DFT results

compound; theory; remark; calculated E_gap [eV]
Σ5 (210)[001] symmetric tilt grain boundary in diamond-cubic Si; PBEsol; from thin grains and few k-points, so it can be tenths of an eV off; 0.61